First-principles data

DFT (PBEsol) gives Pb$_{2}$Pd$_{2}$U (I4/mmm, No. 139) a mean density of states in a window of roughly ±0.4 eV centred on E$_{F}$ of 1.881 states/eV per atom and a maximum spin magnetic moment on a single atom of 2.632 Bohr magnetons.
r2SCAN meta-GGA gives Ga$_{8}$Mn$_{3}$Hf (P3m1, No. 156) (at 3 GPa) a mean density of states in a window of roughly ±0.4 eV centred on E$_{F}$ of 0.385 states/eV per atom, a degree of spin polarisation around E$_{F}$ of -8.60 % and a maximum spin magnetic moment on a single atom of 3.900 Bohr magnetons.
r2SCAN meta-GGA predicts that PbSi$_{4}$C (P3m1, No. 156) has a mean density of states in a window of roughly ±0.4 eV centred on E$_{F}$ of 0.166 states/eV per atom.
DFT (PBEsol) gives SiTe2 (Pa-3) a mean density of states in a window of roughly ±0.4 eV centred on E$_{F}$ of 0.538 states/eV per atom.
SCAN+rVV10 gives In$_{3}$Cu$_{4}$Ni$_{4}$Co (P3m1, No. 156) (at 3 GPa) a mean density of states in a window of roughly ±0.4 eV centred on E$_{F}$ of 0.480 states/eV per atom, a degree of spin polarisation around E$_{F}$ of -15.17 % and a maximum spin magnetic moment on a single atom of 1.968 Bohr magnetons.
HISS predicts that AlPt$_{12}$Cr$_{3}$ (P4/mmm, No. 123) (remark: doubtful: the run may have ended in a false, metastable or unconverged electronic or spin state) has a mean density of states in a window of roughly ±0.4 eV centred on E$_{F}$ of 0.479 states/eV per atom, a degree of spin polarisation around E$_{F}$ of 44.12 % and a maximum spin magnetic moment on a single atom of 3.642 Bohr magnetons.
N12 predicts that Pd$_{3}$V (Pm$\bar{3}$m, No. 221) (++−− spin pattern) has a mean density of states in a window of roughly ±0.4 eV centred on E$_{F}$ of 1.233 states/eV per atom, a maximum spin magnetic moment on a single atom of 1.162 Bohr magnetons and an energy relative to the ferromagnetically initialized solution of 63.02 meV per V atom.
DFT (PBEsol) predicts that PbPt$_{6}$Ta (Amm2, No. 38) (biaxially strained by +0.5% in the (100) plane) has a mean density of states in a window of roughly ±0.4 eV centred on E$_{F}$ of 0.526 states/eV per atom, a strain energy per atom of 0.619 meV per atom and a half-trace of the in-plane stress tensor (compression negative) of 1.220 GPa.
HSE12s gives Ag3AuSb4Te4 (P1) (Cm order) a mean density of states in a window of roughly ±0.4 eV centred on E$_{F}$ of 0.236 states/eV per atom.
vdW-DF2 gives Co$_{7}$Nb$_{6}$ μ phase a mean density of states in a window of roughly ±0.4 eV centred on E$_{F}$ of 1.404 states/eV per atom, a degree of spin polarisation around E$_{F}$ of -1.72 % and a maximum spin magnetic moment on a single atom of 0.577 Bohr magnetons.
WC gives BiSnAg$_{2}$Te$_{4}$ (Imma, No. 74) (Imma-type order, 62% pairs of dissimilar atoms) a mean density of states in a window of roughly ±0.4 eV centred on E$_{F}$ of 0.421 states/eV per atom.
AM05 gives Sn$_{2}$Nb (Fddd, No. 70) a mean density of states in a window of roughly ±0.4 eV centred on E$_{F}$ of 0.526 states/eV per atom.
rVV10 gives TiVMn2S8 (P-1) a mean density of states in a window of roughly ±0.4 eV centred on E$_{F}$ of 0.502 states/eV per atom, a degree of spin polarisation around E$_{F}$ of 17.50 %, a maximum spin magnetic moment on a single atom of 2.779 Bohr magnetons and a total energy with respect to the P$\bar{1}$ configuration with 67% unlike-atom pairs of 1.002 meV per atom.
r2SCAN meta-GGA gives BiAgPdBaSb (Pma2, No. 28) (at 6 GPa) a mean density of states in a window of roughly ±0.4 eV centred on E$_{F}$ of 0.360 states/eV per atom.
HLE17 predicts that Ba2FeNi3P8 (P-4m2) has a mean density of states in a window of roughly ±0.4 eV centred on E$_{F}$ of 0.431 states/eV per atom, a degree of spin polarisation around E$_{F}$ of -20.52 % and a maximum spin magnetic moment on a single atom of 2.201 Bohr magnetons.
DFT (PBEsol) gives HfMo2Si3C6 (P3m1) (remark: doubtful: the average over energy may be far from the value at the Fermi level itself, and can even change the other way) a mean density of states in a window of roughly ±0.4 eV centred on E$_{F}$ of 0.406 states/eV per atom.